Task: estimate the HSE06 result for near-interfacial V_O in an amorphous HfO2/InGaZnO4 bilayer, both layers amorphous (1.4 Å from interface 1 in a-InGaZnO4, coordinated by 1 Ga and 2 Zn) (remark: one site in one model; the carrier is trapped on other atoms nearby; this method missed its lab check).
Answer: isotropic In-115 hyperfine coupling of the atom with the most spin (charge state +1) 2474.4 MHz